Compound  Case  Theory  Length of the new germanium–nitrogen bond in the reaction product [Å]  Length of the new germanium–hydrogen bond in the reaction product [Å]
Ge(100)-(2×1), with one H on each dimer atom  etch step (*Ge)2(*GeH)GeH + NH3(g) → (*Ge)2GeH(NH2) + *GeH2 (NH3 breaking the Ge-Ge dimer bond), 1.28 nm² cell  r2SCAN+rVV10  1.86  1.53